When HfV3Si4 in Pmm2, No. 25 (+1% biaxial strain in the (100) plane) is calculated with DFT-PBE, the lattice constant a is 3.102 angstrom, the unit cell dimension b is 7.949 angstrom, the cell parameter along the c axis is 4.692 angstrom, the density is 6.369 g/cc, the mean NN distance is 2.557 angstrom and the shortest V–neighbor distance in the first coordination shell is 2.505 angstrom.
When Ag3In3Bi2 in Pm, No. 6 (+2% biaxial strain in the (001) plane) is calculated with DFT-r2SCAN, the lattice constant a is 5.783 angstrom, the unit cell dimension b is 4.644 angstrom, the cell parameter along the c axis is 7.445 angstrom, the density is 9.137 g/cc, the mean NN distance is 2.910 angstrom and the shortest Ag–neighbor distance in the first coordination shell is 2.845 angstrom.